Simulation summary

| Crystal | Space group | Method | Highest polar longitudinal frequency [cm-1] |
|---|---|---|---|
| Fe2CaSi4O12 | C2 | r2SCAN+U and HSE06 | 1164 |
| Sc2O3 | R-3c | r²SCAN | 729 |
| bixbyite-type terbium sesquioxide | - | r²SCAN | 601 |
| hafnium zirconate | P-1 | r²SCAN | 805 |